Formula & Symmetry & Case & Functional & Remark & Result \\
\hline
wurtzite gallium nitride & No. 186 & Re atom occupying a Ga lattice site (Re$_{Ga}$), defects with charge +2 and 2 unpaired electrons, no phonon scattering by free carriers, mean over crystal directions & r2SCAN + T-matrix and Boltzmann transport & this method missed its lab check on dopants that give free carriers; the defect's scattering is probably a little low; leaves out scattering by the defect's spin or reorientation & κ$_{lat}$(300 K) at a defect concentration of 1×10¹⁷ cm⁻³ 240 W/(m K); phonon thermal conductivity at 300 K and a defect density of 1 × 10¹⁸ cm⁻³ 232 W/(m K); phonon thermal conductivity at 300 K and a defect density of 1 × 10¹⁹ cm⁻³ 186 W/(m K); κ$_{latt}$(300 K) at a defect concentration of 1×10²⁰ cm⁻³ 89.7 W/(m K); lattice thermal conductivity (LTC) with 1 × 10^21 defects/cm^3 at T = 300 K 30.5 W/(m K) \\
cubic indium oxide & - & Co atom occupying an In lattice site (Co$_{In}$), S$_6$ In site, +1 charge, spin-polarized with 1 unpaired electron(s), phonon–carrier scattering neglected, defect density 1e20 cm⁻³ & PBEsol (partly with r2SCAN force constants) + T-matrix and Boltzmann transport & the same calculation in r2SCAN missed its lab check on dopants that give free carriers; the defect's scattering is probably a little low; leaves out scattering by the defect's spin or reorientation; the change in the bonds probably reaches beyond the atoms calculated; sensitive to a small gap between the defect's levels & phonon thermal conductivity at 300 K with defect-induced force-constant changes but no mass difference 12.1 W/(m K) \\
B4 zinc oxide & - & C atom occupying an O lattice site (C$_{O}$), defect charge +4, off-center C resembling an interstitial next to a vacancy, scattering by free carriers excluded, 1e20 defects per cm³, mean over crystal directions & r2SCAN + T-matrix and Boltzmann transport & this method missed its lab check on dopants that give free carriers; rough, as an atom is too loosely held to be harmonic & κ$_{lat}$ at 300 K with the defects modeled as pure mass disorder 48.0 W/(m K) \\
3C-silicon carbide & No. 216 & Au atom occupying a C lattice site (Au$_{C}$), q = +2, S = 1/2, n$_{def}$ = 1 × 10²⁰ cm⁻³, no scattering by free electrons or holes & r2SCAN + T-matrix and Boltzmann transport & this method missed its lab check on dopants that give free carriers; the defect's scattering is probably a little low; leaves out scattering by the defect's spin or reorientation; may not be converged in the phonon mesh; rough, as its electronic state depends on the k-points; its structure depends on the supercell's size & phonon thermal conductivity at 300 K with defect-induced force-constant changes but no mass difference 221 W/(m K) \\
zinc-blende indium phosphide & - & Ni interstitial defect (Ni$_{i}$), defect charge +1, spin moment 1 μ$_B$, phonon-electron scattering not included & r2SCAN + T-matrix and Boltzmann transport & this method missed its lab check on dopants that give free carriers; the defect's scattering is probably a little low; leaves out scattering by the defect's spin or reorientation & κ$_{lat}$(300 K) at a defect concentration of 1×10¹⁷ cm⁻³ 64.0 W/(m K); phonon thermal conductivity at 300 K and a defect density of 1 × 10¹⁸ cm⁻³ 62.0 W/(m K); phonon thermal conductivity at 300 K and a defect density of 1 × 10¹⁹ cm⁻³ 49.4 W/(m K); κ$_{latt}$(300 K) at a defect concentration of 1×10²⁰ cm⁻³ 25.4 W/(m K); lattice thermal conductivity (LTC) with 1 × 10^21 defects/cm^3 at T = 300 K 11.6 W/(m K) \\
zinc-blende BP & F-43m & interstitial Ti, charge +1, 3 unpaired electrons, no free-carrier scattering, 1e20 defects/cm³ & HSE06 (partly with r2SCAN force constants) + T-matrix and Boltzmann transport & the same calculation in r2SCAN missed its lab check on dopants that give free carriers; leaves out scattering by the defect's spin or reorientation & 300 K lattice thermal conductivity with phonon MFPs boundary-limited to 20 nm 24.1 W/(m K); 300 K lattice thermal conductivity with phonon MFPs boundary-limited to 100 nm 51.1 W/(m K); 300 K lattice thermal conductivity with phonon MFPs boundary-limited to 1000 nm 101 W/(m K) \\
indium gallium zinc oxide & No. 160 & Ba atom occupying an In lattice site (Ba$_{In}$), ordered cell, q = -1, no phonon-electron scattering, isotropic average & r2SCAN + T-matrix and Boltzmann transport & this method missed its lab check on dopants that give free carriers; the defect's scattering is probably a little low; the real, disordered material conducts heat much less well & κ$_{lat}$(300 K) at a defect concentration of 1×10¹⁷ cm⁻³ 24.0 W/(m K); phonon thermal conductivity at 300 K and a defect density of 1 × 10¹⁸ cm⁻³ 23.9 W/(m K); phonon thermal conductivity at 300 K and a defect density of 1 × 10¹⁹ cm⁻³ 23.2 W/(m K); κ$_{latt}$(300 K) at a defect concentration of 1×10²⁰ cm⁻³ 19.6 W/(m K); lattice thermal conductivity (LTC) with 1 × 10^21 defects/cm^3 at T = 300 K 11.3 W/(m K) \\
MgO & Fm-3m & interstitial P, charge -1, no free-carrier scattering, 1e20 defects/cm³ & PBEsol (partly with r2SCAN force constants) + T-matrix and Boltzmann transport & the same calculation in r2SCAN missed its lab check on dopants that give free carriers; the defect's scattering is probably a little low & 300 K lattice thermal conductivity with phonon MFPs boundary-limited to 20 nm 13.5 W/(m K); 300 K lattice thermal conductivity with phonon MFPs boundary-limited to 100 nm 19.0 W/(m K); 300 K lattice thermal conductivity with phonon MFPs boundary-limited to 1000 nm 24.5 W/(m K) \\
ZnTe & F-43m & Si on Te's site, charge -2, no free-carrier scattering, 1e20 defects/cm³ & r2SCAN + T-matrix and Boltzmann transport & this method missed its lab check on dopants that give free carriers; the change in the bonds probably reaches beyond the atoms calculated & κ$_{lat}$ at 300 K with the defects modeled as pure mass disorder 15.3 W/(m K) \\
β-gallium oxide & No. 12 & Ni atom occupying a Ga lattice site (Ni$_{Ga}$), octahedrally coordinated Ga site, q = +1, defect density 1e20 cm⁻³, without phonon-carrier scattering, orientation-averaged & r2SCAN + T-matrix and Boltzmann transport & this method missed its lab check on dopants that give free carriers; the defect's scattering is probably a little low; the change in the bonds probably reaches beyond the atoms calculated & 300 K lattice thermal conductivity with phonon MFPs boundary-limited to 20 nm 5.76 W/(m K); 300 K lattice thermal conductivity with phonon MFPs boundary-limited to 100 nm 9.44 W/(m K); 300 K lattice thermal conductivity with phonon MFPs boundary-limited to 1000 nm 14.4 W/(m K) \\
rutile SnO2 & P42/mnm & Se on O's site, neutral, Se relaxed off the site, 1e20 defects/cm³, averaged over directions & PBEsol (partly with r2SCAN force constants) + T-matrix and Boltzmann transport & the same calculation in r2SCAN missed its lab check & κ$_{lat}$ at 300 K with the defects modeled as pure mass disorder 34.6 W/(m K); phonon thermal conductivity at 300 K with defect-induced force-constant changes but no mass difference 27.4 W/(m K) \\
monoclinic ZrO2 & P21/c & Si on Zr's site, neutral, Si relaxed off the site, 1e20 defects/cm³, averaged over directions & HSE06 (partly with r2SCAN force constants) + T-matrix and Boltzmann transport & the same calculation in r2SCAN missed its lab check; the host's anharmonic force constants fit less well than usual & κ$_{lat}$ at 300 K with the defects modeled as pure mass disorder 10.3 W/(m K); phonon thermal conductivity at 300 K with defect-induced force-constant changes but no mass difference 8.25 W/(m K) \\
diamond cubic Si & Fd-3m & Se on Si's site, neutral, 1e20 defects/cm³ & r2SCAN + T-matrix and Boltzmann transport & this method missed its lab check; rough, as its electronic state depends on the k-points; sensitive to a small gap between the defect's levels & κ$_{lat}$ at 300 K with the defects modeled as pure mass disorder 98.7 W/(m K); phonon thermal conductivity at 300 K with defect-induced force-constant changes but no mass difference 80.9 W/(m K) \\
zinc-blende gallium antimonide & - & Hf atom occupying a Ga lattice site (Hf$_{Ga}$), 1×10²⁰ cm⁻³ of defects in the +1 charge state, neglecting phonon-carrier scattering & r2SCAN + T-matrix and Boltzmann transport & this method missed its lab check on dopants that give free carriers; the defect's scattering is probably a little low & 300 K lattice thermal conductivity with phonon MFPs boundary-limited to 20 nm 3.30 W/(m K); 300 K lattice thermal conductivity with phonon MFPs boundary-limited to 100 nm 6.13 W/(m K); 300 K lattice thermal conductivity with phonon MFPs boundary-limited to 1000 nm 10.2 W/(m K) \\
sapphire (alumina) & - & P interstitial defect (P$_{i}$), -1 charge state, 1 × 10²⁰ defects per cm³, excluding scattering by free carriers, isotropic average & PBEsol (partly with r2SCAN force constants) + T-matrix and Boltzmann transport & the same calculation in r2SCAN missed its lab check on dopants that give free carriers; the defect's scattering is probably a little low & 300 K lattice thermal conductivity with phonon MFPs boundary-limited to 20 nm 9.15 W/(m K); 300 K lattice thermal conductivity with phonon MFPs boundary-limited to 100 nm 13.3 W/(m K); 300 K lattice thermal conductivity with phonon MFPs boundary-limited to 1000 nm 19.0 W/(m K) \\
wurtzite AlN & P63mc & Cr on Al's site, charge -1, 4 unpaired electrons, no free-carrier scattering, 1e20 defects/cm³, averaged over directions & r2SCAN + T-matrix and Boltzmann transport & this method missed its lab check on dopants that give free carriers; the defect's scattering is probably a little low; leaves out scattering by the defect's spin or reorientation & phonon thermal conductivity at 300 K with defect-induced force-constant changes but no mass difference 151 W/(m K) \\